Calculated properties

Q: What does r2SCAN give for tetragonal WMo3 (P4/mmm)?
A: The volume is 16 Å³/atom.